DFT results

Sc₄FeCo₃, (100)-oriented slab, film thickness ~9 Å, {110}-oriented with respect to the parent cubic axes, Ni in place of the outermost Co by HSE06 => magnetic moment 0.16 μB per atom
Ge₅Si (P2₁, #4) by GAM => calculated band gap 0.76 eV
MoVTe₄ (P-3m1, #164), Sb-for-vanadium substitution (Sb_{V}), sublattice concentration 1/6 by optPBE-vdW (remark: doubtful: the moment doesn't fit the electron count, so bands are partly filled on this k-mesh) => net spin moment of the cell 5.662 μB, largest spin moment on one atom 1.350 μB
IrRh₄Al₅ (P4/mmm, #123), neutral Al-on-Ir antisite (Al_{Ir}), cell size N_atoms = 40 by r2SCAN+SOC => density of states within about 0.4 eV of the Fermi level 0.322 states/eV per atom
Pb₃SnSe₄, (110)-oriented slab, film thickness ~12 Å, {100}-oriented with respect to the parent cubic axes, Cd in place of the outermost Sn by HISS => ionization energy 4.51 eV
Mg₂Ge₃O₈ (C2/m, #12) by HSE06 => lattice constant a 9.907 Å, lattice constant b 5.686 Å, lattice constant c 4.880 Å, density 4.887 g/cm³, mean distance to the nearest neighbour 1.887 Å, β of the conventional cell 102.8 °
CaZnIn (P-62m, #189), (10-10) surface plane, 12.6 Å slab by PBEsol => surface energy 0.80 J/m²
BaMgAuSiGe (C222₁, #20) by HSE06 => density of states within about 0.4 eV of the Fermi level 0.244 states/eV per atom
Ca₂PdAl₃ (R-3m, #166), neutral Al vacancy (V_{Al}), cell size N_atoms = 24 by HLE17 => density of states within about 0.4 eV of the Fermi level 0.501 states/eV per atom
Au₄Ag₃In₂, (001)-oriented slab, around 8 Å in thickness, indices relative to the ordered structure's axes, outermost Ag exchanged for Cu by r2SCAN => calculated band gap 0.00 eV
ZrSnS₄ (P2₁, #4), (100) surface plane, 6.2 Å slab by HSE06 => surface energy 0.11 J/m²
Sr2PtZn (P21/m), (010) surface, 4.4 Å film by BEEF-vdW (remark: doubtful: it includes the strain energy of another functional's geometry) => surface energy 0.50 J/m²